Crystal; Space group; Case; Functional; Remark; Result
TiNbAl6; C2/m; -; hybrid DFT (HSE06); doubtful: it includes the strain energy of another functional's geometry; formation energy per atom -0.48 eV/atom
SrAl4; I4/mmm; same cell size and shape as SrMg4; AM05; -; near-Fermi-level density of states (DOS, window half-width ≈ 0.2 eV) 0.581 states/eV per atom
inverse Heusler Mn2RuSn; -; -; SCAN; -; net magnetization 2.00 μB per atom
BiSeO; I4/mmm; -1% uniaxial strain along [001]; DFT (r2SCAN); without LO-TO splitting; highest-frequency Γ mode without LO–TO splitting 400 cm-1
InAl4P4As; R3m; -2% uniaxial strain parallel to [1-100]; DFT (r2SCAN); -; total (electronic + ionic) dielectric constant 10.1
Hf3NbN4; Pmm2; -; AM05; doubtful: it includes the strain energy of another functional's geometry; formation energy per atom -1.39 eV/atom
InAlBAs3; Pmn21; -; hybrid DFT (HSE06); -; electron effective mass 0.35 m_0
Rb2AgTlI4; P2/m; same cell size and shape as Rb2KTlI4; hybrid DFT (HSE06); -; calculated smallest valence-to-conduction band gap at the same k-point 3.850 eV